Computed values

compound  system  functional  remark  result
dissociation of adsorbed SiH(CH$_3$)$_3$ into adsorbed Si(CH$_3$)$_3$ and H on Cl-precovered Ir(111) (7.8 Cl atoms per nm²)  slab cell with a surface area of 1.03 nm²  r2SCAN+rVV10//rev-vdW-DF2  the same calculation in rev-vdW-DF2 missed its lab check on clean surfaces' barriers; the search may have missed a lower arrangement of the layer; any barrier to entering the layer is left out  E$_a$,app (from the gas-phase reactant) -0.11 eV
reaction Si$_3$H$_8$* → SiH$_3$SiH$_2$* + SiH$_3$* on Si-terminated NbSi$_2$(10-12) precovered with 7.8 CH$_3$ per nm²  slab cell with a surface area of 1.53 nm²  RPBE//rev-vdW-DF2  the saddle has no imaginary mode on a rigid slab; the surface itself rearranges; the layer rearranges into a higher form than its reference, and a lower one may exist; may include a further rebuilding of the surface; further bonds break past the saddle  E$_a$,app (from the gas-phase reactant) 2.24 eV
CH$_3$CH$_2$I* → CH$_3$CHI* + H* on Ru(0001) precovered with 1.3 hfac nm⁻²  1.59 nm² cell, hfac: hexafluoroacetylacetonate  RPBE//rev-vdW-DF2  any barrier to entering the layer is left out; only an estimate, as no saddle converged; further bonds break past the saddle  E$_a$,app (from the gas-phase reactant) 0.42 eV
reaction Al(CH3CH(CH2)CH3)2(MeCp)* → Al(CH3CH(CH2)CH3)(MeCp)* + CH3CH(CH2)CH3* on Al-terminated D023-ZrAl3(110)  -  RPBE//rev-vdW-DF2  -  E$_a$,app (from the gas-phase reactant) 0.61 eV
Cu(dmap)2(ads) → Cu(CH$_3$N(CH$_3$)CH$_2$C(CH$_3$)O)(dmap)(ads) + H(ads) on θ-CuAl$_2$(001) with Al termination and 2.7 CH$_3$CH(CH$_2$)CH$_3$/nm² preadsorbed  1.83 nm² cell, dmap: 1-dimethylamino-2-propoxide  r2SCAN+rVV10//rev-vdW-DF2  the same calculation in rev-vdW-DF2 missed its lab check on clean surfaces' barriers; the surface itself rearranges; the search may have missed a lower arrangement of the layer; any barrier to entering the layer is left out  E$_a$,app (from the gas-phase reactant) -3.03 eV
reaction MoHCp(CO)3* → MoHCp(CO)2* + CO* on Mo(110) precovered with 9.1 CO per nm²  slab cell with a surface area of 1.75 nm²  RPBE//rev-vdW-DF2  the saddle has no imaginary mode on a rigid slab; any barrier to entering the layer is left out  E$_a$,app (from the gas-phase reactant) -0.39 eV
dissociation of adsorbed N$_2$H$_4$ into 2 adsorbed NH$_2$ on Rh(111) at a Cp precoverage of 1.3 nm⁻²  slab cell with a surface area of 1.57 nm²  r2SCAN+rVV10//rev-vdW-DF2  the same calculation in rev-vdW-DF2 missed its lab check on clean surfaces' barriers; any barrier to entering the layer is left out; the slab's lower magnetic state isn't used  E$_a$,app (from the gas-phase reactant) -1.06 eV
decomposition of SiH$_2$Cl$_2$* to SiHCl$_2$* + H* over silicon-terminated tetragonal WSi$_2$(112) with preadsorbed chlorine (8.0 atoms/nm²)  slab cell with a surface area of 1.24 nm²  rev-vdW-DF2  this method missed its lab check on clean surfaces' barriers; the layer has a lower arrangement that the search missed; the surface itself rearranges; counts from the reactant's rearranged layer; the top may be too high, as its layer is in a higher form than the reactant's; may include a further rebuilding of the surface  E$_a$,app (from the gas-phase reactant) 1.83 eV; E$_{TS}$(covered) − E$_{TS}$(clean), both relative to the gas phase 1.96 eV